formula  case  functional  remark  result
Mo(C₆H₆)(CO)(ads) → Mo(C₆H₆)(ads) + CO(ads) on Mo(110)  -  rev-vdW-DF2  this method missed its lab check; close to its periodic image, so may depend on the cell's size; an earlier saddle may be higher  transition-state energy relative to the adsorbed reactant 0.67 eV
the reaction Ru(CH2CHCHCH2)(PhEt)* → Ru(CH2CHCHCH2)* + PhEt* on Ru(10-15)  PhEt: ethylbenzene  optB88-vdW//rev-vdW-DF2  the same calculation in rev-vdW-DF2 missed its lab check; the path may rise further; only an estimate, as no saddle converged  transition-state energy relative to the adsorbed reactant 0.10 eV; apparent activation energy relative to the gas-phase reactant -4.35 eV